[r2SCAN] KBiCl4, free-standing 2D crystal: electron affinity = 4.58 eV
[PET-OMat-S (machine-learned potential)] CoAuZn2 (P4/mmm): energy of formation = -0.10 eV/atom
[PBEsol] AuCrS2 (R-3m): energy of formation = -0.50 eV/atom
[HSE06] DyNbO4 (dysprosium orthoniobate) (I41/amd): net moment = 0.83 μB/atom
[PBEsol] TaNbC2 (P-3m1): volume = 11.0 Å³/atom
[PBEsol] CaFe2O4 (monocalcium ferrite) (Cmcm), uniaxial [001] strain of -1%: longest distance from O to its first shell of neighbours = 2.088 Å, mean transverse strain = 0.138 %
[PBEsol] PtSe2 (platinum(IV) selenide), free-standing 2D crystal: lattice constant a = 3.699 Å, mean distance to the nearest neighbour = 2.500 Å, height between the outermost atoms = 2.599 Å, shortest distance from Pt to its first shell of neighbours = 2.500 Å, longest distance from Pt to its first shell of neighbours = 2.500 Å
[HSE06@PBE] HfZrO4 (hafnium zirconate) (Pc): calculated band gap = 5.94 eV